4 ML MoS2 with layer sequence (AbA)(BcB)(CaC)(AbA), stacking written from the bottom layer up, anion sites capitalized, field-effect doping with two symmetric gates, 300 K electronic temperature, no relaxation upon doping, top vacuum referenced to bottom vacuum, both extrapolated to the midpoint between the two surface atomic planes by LDA (remark: the same calculation in r2SCAN+rVV10 missed its lab check) → electrostatic potential step with 3×10¹³ electrons per cm² -80.7 mV